Simulation summary

[GGA-PBEsol] SnZnO3 (R32): c13 = 111.1 GPa, c33 = 246.6 GPa, c44 = 52.95 GPa, ν_VRH = 0.351, polycrystalline P-wave velocity = 6.040 km/s, transverse acoustic velocity v_T in polycrystalline form = 2.894 km/s
[GGA-PBE] AlIn2P2As (P3m1): c13 = 33.00 GPa, c33 = 123.4 GPa, c44 = 29.27 GPa, ν_VRH = 0.272, empirical Vickers hardness estimate = 5.019 GPa, polycrystalline P-wave velocity = 4.975 km/s
[GGA-PBE] Zn2SeTe (P3m1): c13 = 26.21 GPa, c33 = 95.84 GPa, c44 = 19.77 GPa
[AM05] 2H-AlN: c13 = 107.7 GPa, c33 = 353.4 GPa, c44 = 112.0 GPa; vs experiment: C13 = 99 GPa (wurtzite, 298 K), C33 = 389 GPa, C44 = 118 GPa
[PBE+D3(BJ)] GaInSe2 (R3m): c13 = 12.02 GPa, c33 = 35.99 GPa, c44 = 11.07 GPa
[LDA] wurtzite GaP (P63mc): c13 = 43.26 GPa, c33 = 196.5 GPa, c44 = 42.29 GPa, ν_VRH = 0.262, empirical Vickers hardness estimate = 7.886 GPa, polycrystalline P-wave velocity = 6.230 km/s; vs experiment: GaP (F-43m): longitudinal speed of sound = 6.32 km/s (298 K); GaP (zincblende, F-43m): Poisson's ratio = 0.307, hardness = 940 kgf/mm²
[GGA-PBE] RbCs2I3 (I4/mmm): c13 = 2.56 GPa, c33 = 20.01 GPa, c44 = 2.69 GPa
[GGA-PBE] Li4SrS2Br2 (P4/mmm): c13 = 15.47 GPa, c33 = 42.68 GPa, c44 = 8.72 GPa
[GGA-PBEsol] BeCd3Zn2S6 (P3m1): c13 = 48.47 GPa, c33 = 141.6 GPa, c44 = 20.04 GPa, ν_VRH = 0.347, polycrystalline P-wave velocity = 4.764 km/s, transverse acoustic velocity v_T in polycrystalline form = 2.307 km/s
[LDA] Al2AsSb (P3m1): c13 = 32.97 GPa, c33 = 132.1 GPa, c44 = 26.10 GPa, ν_VRH = 0.280, empirical Vickers hardness estimate = 4.950 GPa, polycrystalline P-wave velocity = 5.130 km/s
[GGA-PBE] Ga2AlN3 (P-3m1), on the lattice of AlSc2N3: c13 = -2.78 GPa, c33 = 380.6 GPa, c44 = 56.33 GPa, ν_VRH = 0.264, polycrystalline P-wave velocity = 6.262 km/s, transverse acoustic velocity v_T in polycrystalline form = 3.546 km/s
[GGA-PBEsol] Ru2WTi (P4/mmm): c13 = 227.7 GPa, c33 = 376.1 GPa, c44 = 119.9 GPa